DFT results

With optB88-vdW, we obtain for NbCo2Ti (space group Fm-3m) a lowest optical-branch frequency at the BZ center (negative for an imaginary mode) of 171.5 cm-1.